Computed values

compound  symmetry  case  method  result
rhombohedral ordered BaSe$_{0.5}$Te$_{0.5}$  R$\bar{3}$m, rhombohedral  (11$\bar{2}$0) slab, 4.8 Å thick film  r2SCAN  IP 4.50 eV
trigonal Al$_{3}$As$_{2}$InSb$_{2}$  P3m1, trigonal  -  MACE-MPA-0 (machine-learned potential)  lowest zone-center optical phonon frequency (negative if imaginary) 35.38 cm^-1
trigonal CSc$_{2}$  P$\bar{3}$m1, trigonal  -  r2SCAN  cell length a 3.323 Å; length of lattice vector c 5.661 Å
hexagonal GeLaRh  P6$_{3}$/mmc, hexagonal  (11$\bar{2}$0) slab, 4.2 Å thick film  optB88-vdW  E$_{vac}$ − E$_{F}$ 3.79 eV
monoclinic AlCo$_{4}$  C2/m, monoclinic  -  vdW-DF  DOS near E$_{F}$ (about ±0.4 eV) 1.086 states/eV per atom; spin polarisation in the vicinity of the Fermi level -50.18 %; highest spin magnetic moment among all atomic sites 1.581 μB
AlB4N4As  I-4m2  neutral As vacancy, 50-atom cell  r2SCAN  computed largest gap near E$_{F}$ 1.856 eV; computed occupied-unoccupied gap 0.000 eV
orthorhombic ordered Hg$_{0.6}$Zn$_{0.4}$Te  Imm2, orthorhombic  (100) slab, 6.7 Å thick film  HSE12  computed smallest valence-to-conduction band gap at the same k-point 2.040 eV
cubic O$_{3}$RbU  Pm$\bar{3}$m, cubic  cesium replacing rubidium, 1 out of 8  HSE06  energy of substitution 0.45 eV